DFT results

Compound  Symmetry  Case  Functional  Result
NaK2Cl3  I4/mmm  -  r2SCAN+D3(BJ)  volume 27.6 Å³/atom
In3GaP3Sb  R3m  on the lattice of In3GaAs3Sb  GGA-PBEsol  lowest optical phonon at the zone centre (negative if imaginary) 40.19 cm⁻¹